Computed values

We ran rev-vdW-DF2 on O in-diffusion at Al/Ir-terminated IrAl(110) (most weakly bound O adatom at a coverage of 5.9 atoms/nm² (3 per cell), the rest remaining adsorbed, from its most stable surface site to its most stable subsurface site within 2.15 Å of the surface) (remark: not checked against measurements; rough, as the saddle is mainly a motion of other atoms; the saddle leads to a state with another adatom moved) and found that its zero-point correction to the barrier is -0.02 eV.